Calculated properties

- Sr3Pd7Au2 (R-3m, no. 166): r2SCAN interband ε2 (0.5 eV) 31, interband ε2 (0.75 eV) 22, interband ε2 (1 eV) 26, interband ε2 (1.25 eV) 40, interband ε2 (1.5 eV) 33, interband ε2 (2 eV) 20
- CaBiMgO4 (Imma): r2SCAN interband ε2 (0.5 eV) 10, interband ε2 (0.75 eV) 4.4, interband ε2 (1 eV) 0.76, interband ε2 (1.25 eV) 0.00, interband ε2 (1.5 eV) 0.00, interband ε2 (2 eV) 0.00
- HfNbS4 (P2/m, no. 10): r2SCAN+rVV10 interband ε2 (0.5 eV) 2.4, interband ε2 (0.75 eV) 0.98, interband ε2 (1 eV) 1.1, interband ε2 (1.25 eV) 2.0, interband ε2 (1.5 eV) 3.6, interband ε2 (2 eV) 9.1
- Sr3Au2In9 (Immm): r2SCAN interband ε2 (3 eV) 13, interband ε2 (5 eV) 4.1